Calculated properties

Pr₂RhNi₂Ga₉ (space group Cmcm); PBE; a: 13.09 angstrom; unit cell dimension b: 7.618 angstrom; length of lattice vector c: 9.616 angstrom